DFT results

A substitutional germanium impurity at the gallium site in BaCuGaP2 (barium copper gallium phosphide) [I-4m2] (substitution level 1/5) was studied in PBE, where its substitution energy equals 1.10 eV.
Within PET-OMat-S (machine-learned potential), a substitutional phosphorus impurity at the carbon site (site 2 of 4) in C4NbSi3 [P3m1] (substitution level 1/16) is found to have a substitution energy of 0.17 eV.
A substitutional phosphorus impurity at the sulfur site (site 4 of 4) in S2SeSn2Te [P1] (substitution level 1/8) was studied in rVV10, where its substitution energy equals 1.20 eV.
In substituting for Ge (site 1 of 2) in GeSi2N4 [Pm] (1 in 4) was studied in LDA (remark: doubtful: it includes the strain energy of another functional's geometry), where its substitution energy equals 3.19 eV.
A substitutional bismuth impurity at the tin site in ordered Si0.5Ge0.25Sn0.25 [P-6m2] (substitution level 1/8) was studied in PBEsol, where its substitution energy equals 0.91 eV.
Zn substituting for In (site 1 of 5) in In5AlSb6 [P1] (1 in 10) was studied in PBE, where its substitution energy equals 0.38 eV.
Within PBE+D3(BJ), In substituting for Mo (site 3 of 3) in WMo3S8 [Pmm2] (1 in 6) is found to have a substitution energy of 5.59 eV.
Within PBEsol, a substitutional indium impurity at the silicon site (site 6 of 6) in ordered Si0.5Ge0.5 [P1] (substitution level 1/24) (remark: doubtful: it includes the strain energy of another functional's geometry) is found to have a substitution energy of 0.83 eV.
Al substituting for Ge in Sr2Ni2SiGe [Pmm2] (1 in 4) was studied in r2SCAN, where its substitution energy equals 0.90 eV.
Hg substituting for Al (next to 8 Al, 3 Nb and 1 Ta) in TaNbAl6 [C2/m] (1 in 18) was studied in r2SCAN (remark: doubtful: it includes the strain energy of another functional's geometry), where its substitution energy equals 1.40 eV.
Within PBEsol, a substitutional phosphorus impurity at the oxygen site (3-fold site) in LaSc2RuO6 (lanthanum scandium ruthenium oxide) [R3] (substitution level 1/24) is found to have a substitution energy of 4.20 eV.
Within PET-OMat-S (machine-learned potential), Nb substituting for Zr in Co2ZrSi2 [I4/mmm] (1 in 5) is found to have a substitution energy of 1.24 eV.